crystal & symmetry & system & method & remark & dE_f/dε_∥ ((001) biaxial strain, tension positive, charge state +1, EF = E_VBM) [meV/%] & ∂E_form/∂ε for [100] uniaxial loading with free lateral relaxation, tensile strain positive, charge +1, Fermi energy at the VBM [meV/%] \\
\hline
monoclinic Ga2O3 & - & Zn replacing Ga complexed with Ti replacing Ga (ZnGa–TiGa), most stable configuration of each charge state & DFT-r2SCAN & the supercell may bias an open shell's anisotropy; not checked against measurements & -95 & -38 \\
polar orthorhombic HfO2 & Pca21 & Y replacing Hf complexed with N replacing O (YHf–NO), most stable configuration of each charge state & DFT-r2SCAN & the supercell may bias an open shell's anisotropy; not checked against measurements & -209 & -16 \\